PBEsol gives MnFeCo3Ni3 (P4mm) (+0.75% biaxial strain in the (001) plane) a strain normal to the (001) plane of -0.819 %.

PBE predicts that BaCaTi2O6 (P4mm) (-1.5% biaxial strain in the (001) plane) has a strain normal to the (001) plane of 4.911 %.

PBEsol predicts that Ba2ZrPbO6 (I4/m) (+1.6% biaxial strain in the (001) plane) has a strain normal to the (001) plane of -1.052 %.

PBE gives WAlGaO$_{6}$ (No. 113) (-0.5% biaxial strain in the (001) plane) a strain normal to the (001) plane of 0.307 %.

PBEsol gives Ti$_{2}$LaKO$_{6}$ (No. 121) (-1.5% biaxial strain in the (001) plane) a strain normal to the (001) plane of 1.225 %.

PBEsol predicts that AgO (silver(II) oxide) (No. 131) (-0.8% biaxial strain in the (001) plane) has a strain normal to the (001) plane of 0.852 %.

PBE predicts that ordered Sn$_{0.0625}$Ge$_{0.0625}$Si$_{0.875}$ (No. 111) (-0.8% biaxial strain in the (001) plane) has a strain normal to the (001) plane of 0.609 %.

LDA gives Al$_{2}$AgCuSc$_{4}$ (No. 123) (+2% biaxial strain in the (001) plane) a strain normal to the (001) plane of -2.753 %.